DFT results

* amorphous-phase InGaZnO4, O atom (bonded to 3 In and 1 Ga; 2.99 Å from the defect) at interstitial H (charge -1; as H on metal; nearest metals Zn at 1.6 Å, Zn at 1.8 Å, Ga at 2.6 Å, Zn at 2.7 Å and In at 3.2 Å): HSE06 on r2SCAN geometries (remark: such values missed their lab check; a learned potential made the glass; usually not the lowest form at this charge) ¹⁷O quadrupolar coupling constant C_Q -2.71 MHz